Calculated properties

formula & symmetry & case & theory & remark & result \\
\hline
amorphous ternary oxide containing indium and zinc in a mole ratio of 1 to 2 & - & Zn atom (neighbours O at 1.89, 1.94 and 1.98 Å; nearest metal Zn at 2.72 Å; 1.92 Å from the defect) with the most spin in its sphere at an O vacancy (charge +1; the missing O was bonded to 4 Zn; nearest metals Zn at 1.9 Å, Zn at 1.9 Å, Zn at 2.0 Å, Zn at 2.4 Å and Zn at 3.4 Å) & r2SCAN meta-GGA & not checked against measurements; a learned potential made the glass; it may ionize in a larger cell; the isotropic part lacks core polarization; this form is never the stable one in HSE06 & isotropic value of the ⁶⁷Zn hyperfine A tensor 112 MHz; ⁶⁷Zn HFC tensor principal value of least magnitude 104 MHz; ⁶⁷Zn hyperfine coupling A$_{yy}$ (intermediate-magnitude principal value) 108 MHz; ⁶⁷Zn HFC tensor principal value of greatest magnitude 125 MHz \\
NTi & #225 & strained along the (111) plane normal, no lateral cell relaxation & RPBE & past the first instability in r2SCAN & true stress σ at a tensile strain of 15% 53.8 GPa; true stress σ at a tensile strain of 18% 61.0 GPa; true stress σ at a tensile strain of 21% 67.2 GPa; true stress σ at a tensile strain of 24% 72.6 GPa; true stress σ at a tensile strain of 27% 77.2 GPa; true stress σ at a tensile strain of 30% 81.0 GPa \\
the gas-phase ion-pair formation e⁻ + MoHCl → MoCl⁺ + H⁻ + e⁻ & - & - & CCSD(T)//ωB97X-D3(BJ) & not checked against measurements & thermochemical threshold E$_{th}$(0 K) 9.87 eV \\
SiI3OC(CH3)(CHC(CH3)(O)) adsorbed on Si-terminated CoSi2(111) & - & - & rev-vdW-DF2 & a lower, chelated state may have been missed & d(C_ads–Co_surf), shortest 2.24 Å; d(C_ads–Si_surf), shortest 1.95 Å; d(O_ads–Si_surf), shortest 1.72 Å; longest C-C bond length in the adsorbate 1.52 Å; maximum C-O bond length within the adsorbate 1.43 Å; intra-adsorbate O–Si bond length 1.63 Å \\